crystal & theory & remark & result \\
\hline
Ru(10-11): cyclo[CCHCHCHCHCH]* → cyclo[CCCHCHCHCH]* + H* & optB88-vdW//rev-vdW-DF2 & the same calculation in rev-vdW-DF2 missed its lab check & forward barrier Ea,fwd, referenced to the adsorbed reactant 0.51 eV \\
H-transfer step from adsorbed CH2NH to the Mo(110) surface, CH2NH* → CHNH* + H* & r²SCAN+rVV10//rev-vdW-DF2 & the same calculation in rev-vdW-DF2 missed its lab check & forward barrier Ea,fwd, referenced to the adsorbed reactant 0.37 eV; apparent activation energy relative to the gas-phase reactant -2.55 eV \\